Calculated properties

HSE06 predicts that a neutral Fe-on-In antisite in Ti6FeIn2 in P-62m (27-atom cell) has a density of electronic states g(E) within roughly 0.4 eV on either side of the Fermi level of 0.756 states/eV per atom.